{"compound": "(NO)(SO₂)(BF₄)", "space_group": "P1̄", "system": "element: N", "method": "the Bethe-Salpeter equation for an X-ray absorption spectrum (on r²SCAN's bands)", "σ_abs at the first N K-edge XAS peak (BSE) [Mb]": 17.09}